First-principles data

cinnabar (HgS) (P3221), Bi on the S site (Bi_S), 1 out of 12 | r²SCAN+D3(BJ) | lattice parameter a: 4.222 Å | lattice constant c: 9.633 Å | mean distance between the dopant and its 2 nearest neighbours: 2.731 Å | volume change per atom: 4.042 %
cubic LiPd2 (Fd-3m), Au on the Li site (Au_Li), 1 out of 8 | LAK | density of states within about 0.4 eV of the Fermi energy: 0.469 states/eV per atom
monoclinic ZrTiSe4 (P2/m), Ru on the Ti site (Ru_Ti), 1 out of 4 | PET-OMat-S (machine-learned potential) (remark: doubtful: it includes the strain energy of another functional's geometry) | energy of substitution: 2.83 eV
tetragonal TaTi5Fe2 (P-4m2) | r²SCAN+rVV10 (remark: doubtful: the cell and its end members may not have kept one structure) | formation energy referenced to the Pm-3n phases of Ta3Fe and Ti3Fe: -4.696 meV atom⁻¹
orthorhombic Sr2Au3Bi (Fmmm), neutral Au monovacancy (V_Au) (site 2 of 2), simulation box of 36 atoms | r²SCAN | average outward breathing displacement of the defect's nearest neighbours: -0.055 Å | displacement d_max of the most displaced host atom: 0.101 Å
ZnO2 (Pa-3), In substituting for Zn, 1 in 16 | GGA-PBEsol | energy of substitution: 0.12 eV
triclinic Pd13Ni2 (P-1), neutral Pd-on-Ni antisite defect (Pd_Ni), simulation box of 30 atoms | r²SCAN | density of states within about 0.4 eV of the Fermi energy: 1.175 states/eV per atom | spin polarization around the Fermi energy: -37.81 % | net spin magnetic moment per cell: 13.18 Bohr magnetons | largest local spin magnetic moment μ_spin: 1.262 Bohr magnetons
rhombohedral LaYO2 (R-3m), (11-20) surface, 13.4 Å thin film | r²SCAN | electron work function: 2.31 eV
monoclinic Hf2Se3 (C2/c) | r²SCAN | average volume per atom: 22.4 Å^3/atom
tetragonal Pd2Ni (I4/mmm), (100) surface, 6.8 Å thin film | MEAM (force field) | specific surface energy: 1.74 J m⁻²
tetragonal EuMg2H6 (P4/mmm), Pb on the Mg site (Pb_Mg), 1 out of 8 | PBEsol+U | net spin magnetic moment per cell: 28 Bohr magnetons | largest local spin magnetic moment μ_spin: 6.712 Bohr magnetons
tetragonal UCu4Al8 (I4/mmm), neutral U-on-Al antisite defect (U_Al) (12-fold site), simulation box of 26 atoms | GGA-PBEsol | density of states within about 0.4 eV of the Fermi energy: 0.787 states/eV per atom | spin polarization around the Fermi energy: 17.99 % | net spin magnetic moment per cell: 3.54 Bohr magnetons | largest local spin magnetic moment μ_spin: 1.058 Bohr magnetons
orthorhombic PbZrO3 (Imma), Ga on the Pb site (Ga_Pb), 1 out of 8 | r²SCAN | lattice parameter a: 5.803 Å | cell length b: 8.240 Å | lattice constant c: 5.916 Å | mean distance between the dopant and its 5 nearest neighbours: 2.524 Å | volume change per atom: -0.062 %
cubic PtGaSi (F-43m), neutral Si-on-Ga antisite defect (Si_Ga), simulation box of 48 atoms | r²SCAN+SOC (remark: doubtful) | density of states within about 0.4 eV of the Fermi energy: 0.327 states/eV per atom
rhombohedral Sr4In2Ga (R-3m), (10-11) surface, 9.5 Å thin film | BEEF-vdW | electron work function: 2.94 eV
rhombohedral In3GaPSb3 (R3m), (11-20) surface, 6.6 Å thin film | GGA-PBEsol | calculated band gap E_g: 0.20 eV